the reaction AlH(CH3)F* → Al(CH3)F* + H* on Al/Ir-terminated IrAl(110) | RPBE//rev-vdW-DF2 (remark: no saddle was found on the path) | E$_{max}$(proposed path) − E(gas-phase reactant): -2.29 eV
the reaction SiH2Cl2* → SiH2Cl* + Cl* on Ru(0001) | r2SCAN+rVV10//rev-vdW-DF2 (remark: the same calculation in rev-vdW-DF2 missed its lab check; it probably has a faster way to split; no saddle was found on the path; a reactant or product has no intact minimum) | E$_{max}$(proposed path) − E(gas-phase reactant): -0.52 eV
breakup of surface-bound Br$_{2}$ into 2 adsorbed Br on Al$_{3}$Ti(110) terminated by Al | r2SCAN+rVV10//rev-vdW-DF2 (remark: the same calculation in rev-vdW-DF2 missed its lab check; no saddle, as the path falls straight to the products; a reactant or product has no intact minimum) | E$_{max}$(proposed path) − E(gas-phase reactant): -1.84 eV
surface reaction SiH$_{2}$(CH$_{3}$)$_{2}$_ads → SiH$_{2}$CH$_{3}$_ads + CH$_{3}$_ads over Ir(111) | RPBE//rev-vdW-DF2 (remark: it probably has a faster way to split; no saddle was found on the path; a reactant or product has no intact minimum; further bonds break past the saddle) | E$_{max}$(proposed path) − E(gas-phase reactant): 0.22 eV
reaction CuCl* → Cu* + Cl* on Al-terminated θ-CuAl2(001) precovered with 4.1 CH3 per nm², 1.46 nm² cell | rev-vdW-DF2 (remark: this method missed its lab check on clean surfaces' barriers; the surface itself rearranges; no saddle, as the path falls straight to the products) | E$_{max}$(proposed path) − E(gas-phase reactant): -3.22 eV
the reaction MoF6* → MoF5* + F* on Mo(110) precovered with 7.1 F per nm², 1.12 nm² cell | rev-vdW-DF2 (remark: this method missed its lab check on clean surfaces' barriers; the layer rearranges into a higher form than its reference, and a lower one may exist; no saddle, as the path falls straight to the products; further bonds break past the saddle; the top lies below the separated reactants or products) | E$_{max}$(proposed path) − E(gas-phase reactant): -1.91 eV
bond scission in adsorbed Si$_{2}$H$_{6}$ to give 2 SiH$_{3}$* on the Co/Si-terminated surface of CoSi$_{2}$(110) | RPBE//rev-vdW-DF2 (remark: it probably has a faster way to split; no saddle was found on the path; a reactant or product has no intact minimum) | E$_{max}$(proposed path) − E(gas-phase reactant): 0.15 eV
surface reaction Al(CH$_{3}$)$_{3}$_ads → Al(CH$_{3}$)$_{2}$_ads + CH$_{3}$_ads over Co(0001) | r2SCAN+rVV10//rev-vdW-DF2 (remark: the same calculation in rev-vdW-DF2 missed its lab check; it probably has a faster way to split; no saddle, as the path falls straight to the products; a reactant or product has no intact minimum) | E$_{max}$(proposed path) − E(gas-phase reactant): -1.55 eV